[r²SCAN] (001) Ti2ZnAl surface (space group P4/mmm, No. 123): surface energy = 2.0 J/m2